At the PBEsol+U level, antifluorite Li6CoO4 shows a volume of 9.1 Å³ per atom.
According to DFT (PBEsol), Mg2CuCd in #225 has a volume of 17.6 Å³ per atom.